First-principles data

Within PBEsol + Landauer transport, O at the Σ5 (210)[001] symmetric tilt grain boundary in bcc Mo (interstitial, 1.13 solute atoms per nm²) (remark: the same calculation in r2SCAN missed its lab check on pure metals' clean boundaries; may not be converged) is found to have a segregation-induced change in GB specific resistance of -0.028 fΩ m², a RA of 0.880 fΩ m², a mean electron reflection probability of 52.4 % and a Landauer conductance per unit area of 0.5957 ×10¹⁵ S/m².
Within HSE06, the point defect F(i) in t-HfO2 (remark: a lower state may be missing; the host's gap may be too narrow; this method missed its lab check) is found to have a (4+/3+) CTL above the VBM of 0.94 eV and a (4+/3+) CTL below the CBM of 5.37 eV.
Within HSE06 on r2SCAN geometries, an O atom (bonded to 3 Ga; 3.04 Å from the defect) at interstitial H (charge -1; as H on metal; nearest metals Zn at 1.6 Å, In at 2.1 Å, Ga at 2.3 Å, Ga at 2.9 Å and Ga at 3.0 Å) in amorphous phase of InGaZnO4 (270 K/ps quench) (remark: such values missed their lab check; a learned potential made the glass; usually not the lowest form at this charge) is found to have a ¹⁷O QCC (C_Q) of 5.00 MHz.
An O atom (bonded to C; one of 10 alike) of gaseous dimanganese decacarbonyl (Mn2(CO)10) (single molecule in vacuum) was studied in RPBE ΔSCF on r2SCAN+rVV10 geometries (remark: its lab check passed, but lacked some of these elements), where its E_B(O 1s) (E_vac = 0, calibrated to one experimental line) equals 539.63 eV and its shift in O 1s core ionisation energy relative to oxygen attached to 2 H in H2O gas equals -0.27 eV.
Within LAK + Landauer transport, P impurity at the hcp Ru (10-13)[1-210] symmetric tilt GB (Ru-site substitution, solute areal density 4.5 nm⁻²) (remark: the same calculation in r2SCAN missed its lab check on pure metals' clean boundaries; may not be converged) is found to have a segregation-induced change in GB specific resistance of 0.323 fΩ m², a RA of 0.642 fΩ m², a mean electron reflection probability of 53.1 % and a Landauer conductance per unit area of 0.8281 ×10¹⁵ S/m².
Within DD-PBE0, N on O's site in amorphous In-Ga oxide (In:Ga = 2:1) (at an O site originally bonded to Ga at 1.90 Å, In at 2.14 Å, In at 2.20 Å, In at 2.43 Å) (remark: a learned potential made the glass; not checked against measurements, and a related check on crystals missed; a single hole may be bound too weakly; one site in one model) is found to have a (+/0) CTL below the CBM of 0.80 eV, a (0/-) CTL below the CBM of 1.04 eV, a (+/0) CTL above the VBM of 2.41 eV and a (0/-) CTL above the VBM of 2.18 eV.
An O atom (neighbours Ga at 1.90 Å (which has 4 O), Zn at 2.03 Å (4 O), Zn at 2.05 Å (4 O), In at 2.32 Å (5 O)) in amorphous In-Ga-Zn oxide (In:Ga:Zn = 3:1:2) (defect-free, quenched sample 3, 1 eV broadening, energy scale calibrated to ZnO's measured peak) was studied in LAK with a full core hole on r2SCAN geometries (remark: not checked against measurements; a learned potential made the glass), where its maximum cross section σ_max of the sole O K-edge absorption peak equals 1.15 Mb.
Within r2SCAN+rVV10//rev-vdW-DF2, Al(CH3)2 on the Al/Rh-terminated (110) surface of RhAl (remark: the same calculation in rev-vdW-DF2 missed its lab check) is found to have an energy of formation from Al(s), CH4(g) and H2(g) of -0.23 eV.
Within transition-state theory on rev-vdW-DF2//r2SCAN+rVV10, the reaction O-H* + HfCl4 → O-HfCl3* + HCl at a full inhibitor layer of (dimethylamino)trimethylsilane (bound by SiMe3(NMe2) + H* → SiC3H9* + C2H7N; 2.7 per nm²), less one molecule per cell, on amorphous Al2O3 with 7.2 OH per nm² (1.11 nm² cell, gas at 10 Pa) (remark: not checked against measurements; one patch of a glass that a learned potential made; the slab has a lower form; with estimated vibrations) is found to have an activation energy of the reaction from the adsorbed state, from the local Arrhenius slope at 250 °C of 0.90 eV, a log10(k/s⁻¹) from the adsorbed state at 250 °C of 4.4, a log10 k_r (reverse reaction, k_r in s⁻¹) at 250 °C of 12.2 and a log10 of the reaction probability at 250 °C of 0.0.
an isolated Ni⁰–Bi⁰ atom pair (interaction energy as a fraction of the bare internuclear repulsion, lowest state identified) was studied in scalar-relativistic r2SCAN (remark: not checked against measurements), where its screening function at r = 0.35 Å equals 0.0856, its screening function at r = 0.4 Å equals 0.0672, its screening function at r = 0.45 Å equals 0.0535, its screening function at r = 0.5 Å equals 0.0428, its screening function at r = 0.6 Å equals 0.0272 and its screening function at r = 0.7 Å equals 0.0178.
the gas-phase ion-pair formation e⁻ + GaMe(OEt) → GaMe⁺ + OEt⁻ + e⁻ was studied in r2SCAN-D4//ωB97X-D3(BJ) (remark: not checked against measurements), where its thermodynamic energy threshold E_thr at 0 K equals 8.56 eV.
atomic C adsorbed on Si-terminated Mo5Si3(110) was studied in rev-vdW-DF2, where its q_ads (Bader) equals -1.40 e, its ΔWF on adsorption, 1.01 nm² per adsorbate equals 0.10 eV and its wavenumber of the stiffest harmonic adsorbate mode equals 601 cm⁻¹.
Within r²SCAN, W [Im-3m] (under [211] uniaxial tensile stress) is found to have a smallest Christoffel matrix eigenvalue ρv² over all directions at 15% tensile strain of 22.6 GPa.
Within B2GP-PLYP-D3(BJ)//ωB97X-D3(BJ), gaseous [ZnBr2]2 (name: zinc dibromide dimer) (remark: not checked against measurements) is found to have an adiabatic ionisation potential (AIP) of 10.22 eV, an EA_v of 0.72 eV, an adiabatic electron affinity including structural rearrangement of the anion of 1.91 eV and a VDE of the rearranged anion of 3.46 eV.
Mn on Si's site in diamond cubic Si [Fd-3m] (neutral, 3 unpaired electrons, 1e20 defects/cm³, 300 K, relaxation-time approximation) was studied in HSE06 (partly with r2SCAN force constants) + T-matrix and Boltzmann transport (remark: the same calculation in r2SCAN missed its lab check; leaves out scattering by the defect's spin or reorientation; rough, as its electronic state depends on the k-points), where its frequency at which the cumulative κ_L reaches 50% of its total equals 3.8 THz and its phonon MFP Λ at κ_cum/κ_L = 50% equals 71 nm.
Within TASK on r2SCAN geometries, bismuth-doped SiGe (F-43m) with a dopant concentration of 2.2×10²⁰ atoms/cm³ (0.926% of the silicon replaced) (periodically doped ordered alloy, neutral impurities, r2SCAN cell parameters from before doping, excluding SOC) (remark: not checked against measurements) is found to have an energy of the L valley above the CBM (undoped) of 0.541 eV and a shift of the L-point conduction band valley relative to E_C after doping of 0.005 eV.
Within HSE06-D3(BJ) on r2SCAN+rVV10 geometries, monolayer HfSe2 on a polar monolayer of α-In2Se3-type In2S3 (1×1 on 1×1 cells, the polar layer strained to fit, as the polar layer's dipole switches from away from HfSe2 to toward it) (remark: not checked against measurements) is found to have a ΔE of 0.82 meV/Å².
Within scalar-relativistic r2SCAN, an isolated F⁰–Fe⁰ atom pair (lowest electronic state found, relative to the separated-atom limit) (remark: not checked against measurements) is found to have a pair potential V(r) at r = 0.4 Å of 941.7 eV, a pair potential V(r) at r = 0.45 Å of 652.9 eV, a pair potential V(r) at r = 0.5 Å of 459.0 eV, a pair potential V(r) at r = 0.6 Å of 239.2 eV, a pair potential V(r) at r = 0.7 Å of 134.1 eV and a pair potential V(r) at r = 0.8 Å of 79.55 eV.
Within r2SCAN ΔSCF, a Ga atom (neighbours O at 1.83, 1.86, 1.87 and 1.88 Å; nearest metal In at 2.96 Å) in amorphous In-Ga-Zn oxide (In:Ga:Zn = 1:1:4) (defect-free, quenched sample 4) (remark: not checked against measurements; a learned potential made the glass) is found to have an E_B(Ga 2p) − ⟨E_B(Ga 2p, defect-free film)⟩ of -0.23 eV.
electron-impact ion-pair formation from gas-phase FeH2(CO)2 producing FeH2(CO)⁻ and CO⁺ was studied in PBE0-D3(BJ)//ωB97X-D3(BJ) (remark: not checked against measurements), where its thermodynamic energy threshold E_thr at 0 K equals 13.72 eV.
A neutral Ga atom on Al's site in H-covered AlN(0001)-2×2 with N adatoms (slab area 1.00 nm² per cell) was studied in r2SCAN+rVV10, where its change in the cell's outward dipole (with Ga in the top atomic layer (a covered site), from the slab with Ga in the fifth atomic layer) equals 0.04 e Å, its change in the cell's outward dipole (with Ga in the top atomic layer (a site that bears an adatom), from the slab with Ga in the fifth atomic layer) equals -0.01 e Å and its change in the cell's outward dipole (with Ga in the third atomic layer, from the slab with Ga in the fifth atomic layer) equals -0.01 e Å.
Within dielectric-dependent range-separated hybrid r2SCAN, Se on W's site in free-standing monolayer WSe2 (2H) under 4% biaxial tension is found to have a stable charge state at midgap Fermi level of 0.00 e, a largest stable q (signed) of 1 e and a lowest stable charge state of -1 e.
the gas-phase dissociation Si(O)H → SiH + O was studied in ωB97M-V//ωB97X-D3(BJ) (remark: not checked against measurements), where its dissociation energy at 0 K equals 5.97 eV.
The reaction RuO4 → RuO3* + O* at a full inhibitor layer of diethyl sulfide (bound by Et2S → C4H9S* + ½ H2; 2.7 per nm²) on bare Cu(111) (1.48 nm² cell, gas at 10 Pa) was studied in transition-state theory on optB88-vdW//r2SCAN+rVV10 (remark: not checked against measurements; from a constrained structure, not a true saddle; the inhibitors move aside, over an unknown barrier; with estimated vibrations), where its activation energy of the reaction from the adsorbed state, from the local Arrhenius slope at 250 °C equals 0.76 eV, its log10(k/s⁻¹) from the adsorbed state at 250 °C equals 5.9, its log10 k_r (reverse reaction, k_r in s⁻¹) at 250 °C equals 11.4 and its log10 of the site-normalised forward rate (s⁻¹) at 250 °C, reverse step neglected equals 4.2.